{"formula": "3C-silicon carbide", "sg": "F-43m, no. 216", "case": "vanadium-for-silicon substitution, charge-state-specific ground-state geometry", "xc": "DD-r2SCAN", "remark": "not checked against measurements", "(0/+) defect level above the top of the valence band [eV]": 1.32, "pressure coefficient of the (+1/0) transition level relative to the valence band maximum [meV/GPa]": 12, "pressure coefficient of EC − ε(+1/0) [meV/GPa]": -14}